First-principles data

r²SCAN gives the V_{Si}–N_{Si} complex in diamond cubic silicon (Fd-3m) (charge +1, C3v symmetry) a mean N–Si distance over 3 neighbors of the defect N atom in a 64-site cell with one k-point of 1.839 Å and a total spin moment m_spin of 0 Bohr magnetons.